Computed values

crystal; symmetry; theory; remark; net magnetic moment [μB/atom]
Tb3V; Pnma, #62; DFT (r2SCAN); 4f moments left out; 0.00
In4WO5; I-4, #82; DFT (r2SCAN); -; 0.00
Ti3Sb4; I-43d; r²SCAN+rVV10; -; 0.00
Tl2Cd3Te4; C2/c; r²SCAN+rVV10; -; 0.00
Mg2AsBr; R-3m; hybrid DFT (HSE06); -; 0.00
Ni2Pd6Te; I4/mmm, #139; DFT (r2SCAN); the magnetic order is undecided; 0.32
ScTa2Mo2Co10Zn5; I4/mmm; DFT (r2SCAN); the magnetic order is undecided; 0.07
Cr6CN3; R3; DFT (PBEsol); -; 0.00